Calculations on tetragonal Ir₂GeSi₂ (I4/mmm, no. 139) (+2.25% biaxial strain in (001), no Poisson relaxation) with GGA-PBEsol yield a mean nearest-neighbour (NN) spacing of 2.538 Å, a minimum first-shell distance around Ge of 3.162 Å and a maximum first-shell Ge–neighbour separation r_max of 3.174 Å.
With GGA-PBEsol, we obtain for trigonal MgSrLi₂AsPO₈ (P3, no. 143) (using the Li₂BaMgAsPO₈ cell parameters) a mean nearest-neighbour (NN) spacing of 1.788 Å and a mean Sr-site bond distance (CN = 12) of 2.863 Å.
Calculations on YScSi2O7 (C2) (+1% biaxial strain in the (001) plane, other dimensions held) with GGA-PBE yield a mean nearest-neighbour (NN) spacing of 1.749 Å, a minimum first-shell distance around Sc of 2.145 Å and a maximum first-shell Sc–neighbour separation r_max of 2.173 Å.
With GGA-PBE, we obtain for wurtzite indium arsenide (P6₃mc, no. 186) a mean nearest-neighbour (NN) spacing of 2.671 Å, an a of 4.356 Å, a unit-cell parameter c of 7.158 Å and a mean In-site bond distance (CN = 4) of 2.673 Å. In the lab, it shows a = 4.274 Å (wurtzite).
Calculations on rhombohedral Nb₄CN₃ (R3̄m, no. 166) (+1.5% shear deformation between [0001] and [11̄00]) with GGA-PBEsol yield a mean nearest-neighbour (NN) spacing of 2.175 Å, a minimum first-shell distance around C of 2.171 Å and a maximum first-shell C–neighbour separation r_max of 2.176 Å.
Calculations on monoclinic Al₃CuHf₂ (Cm, no. 8) (-3% biaxial strain in (001), no Poisson relaxation) with GGA-PBEsol yield a mean nearest-neighbour (NN) spacing of 2.541 Å, a minimum first-shell distance around Al of 2.373 Å and a maximum first-shell Al–neighbour separation r_max of 2.930 Å.
With GGA-PBE, we obtain for orthorhombic Hf₄CO₃ (Pmmm, no. 47) (using the Hf₄CN₃ cell parameters) a mean nearest-neighbour (NN) spacing of 2.252 Å and a mean O-site bond distance (CN = 6) of 2.295 Å.
With GGA-PBEsol, we obtain for rhombohedral GeHf₃O₈ (R3m, no. 160) (remark: doubtful) a mean nearest-neighbour (NN) spacing of 1.847 Å and an a of 6.113 Å.
With GGA-PBEsol, we obtain for a sheet of CrTe2 (+0.8% uniaxial strain along a shortest lattice vector) a mean nearest-neighbour (NN) spacing of 2.656 Å, a thickness t measured between outermost atomic centres of 3.287 Å, a minimum first-shell distance around Te of 2.656 Å, a maximum first-shell Te–neighbour separation r_max of 2.661 Å and a transverse in-plane strain ε_trans of -0.303 %.
Calculations on monoclinic VTaO₅ (P2₁/m, no. 11) (+4.5% shear deformation between [100] and [010]) with GGA-PBEsol yield a mean nearest-neighbour (NN) spacing of 1.794 Å, a minimum first-shell distance around Ta of 1.885 Å and a maximum first-shell Ta–neighbour separation r_max of 2.222 Å.
With GGA-PBE, we obtain for Ni6MnO8 (R-3m) (+1% biaxial strain in the (0001) plane, other dimensions held) a mean nearest-neighbour (NN) spacing of 2.017 Å, a minimum first-shell distance around Ni of 2.094 Å and a maximum first-shell Ni–neighbour separation r_max of 2.109 Å.
Calculations on orthorhombic Pb₂SbNbO₆ (Amm2, no. 38) (+2.4% biaxial strain in (001), no Poisson relaxation) with GGA-PBEsol yield a mean nearest-neighbour (NN) spacing of 2.065 Å, a minimum first-shell distance around Sb of 2.024 Å and a maximum first-shell Sb–neighbour separation r_max of 2.145 Å.